DFT-HSE06 run on monoclinic NiNSe (space group P2₁/c, #14) finished: theoretical band gap = 0.00 eV
DFT-HSE06 run on SnGeSe3 (space group P-31m) finished: theoretical band gap = 0.00 eV